First-principles data

Task: estimate the LDA result for an atomically thin sheet of SnGeBi$_{4}$Se$_{8}$ (remark: doubtful).
Answer: E$_{vac}$ − E$_{F}$ 5.76 eV

Q: What does MACE-MPA-0 (machine-learned potential) give for PtPdCo$_{2}$ (space group C2/m, no. 12)?
A: The frequency of the lowest Γ-point optical mode (negative values denote imaginary frequencies) is 97.55 cm^-1.

Task: estimate the SevenNet-l3i5+D3(BJ) (machine-learned potential) result for cubic SrTiO$_{3}$ (under uniaxial strain of +2.4% in the [111] direction).
Answer: strain energy per atom 5.320 meV atom⁻¹ and longitudinal stress in uniaxial tension (+) or compression (−) 5.887 GPa

Q: What does PBE+D3(BJ) give for MgZn$_{2}$O$_{3}$ (space group Cmc2$_{1}$, no. 36) (Cmc21 atomic arrangement with 56% mixed pairs) (remark: doubtful: it includes the strain energy of another functional's geometry)?
A: The energy per atom referenced to the Cmc21-ordered phase with 33% unlike pairs is -2.196 meV atom⁻¹.

Task: estimate the PBE result for a sheet of PbCl2 (+1.5% biaxial strain in its plane).
Answer: strain energy per atom 1.702 meV atom⁻¹ and average in-plane stress (tensile positive) 0.315 N/m

Q: What does PBE+U give for NdMn7O12 (space group Im-3)?
A: The lattice parameter a is 7.564 Å.

Task: estimate the r2SCAN result for Ba$_{3}$TaTi$_{2}$O$_{9}$ (space group P4/mmm, no. 123) ((001) plane strained biaxially by +2%, remaining dimensions unchanged).
Answer: near-Fermi-level density of states (DOS, window half-width ≈ 0.4 eV) 0.203 states/eV per atom, strain energy per atom 13.01 meV atom⁻¹ and mean in-plane stress (negative in compression) 7.899 GPa

Q: What does PBE give for ordered Ga$_{0.5}$Al$_{0.5}$P (space group Cm, no. 8)?
A: The minimum first-shell distance around Al is 2.380 Å and the first-shell Al bond distance (max.) is 2.382 Å.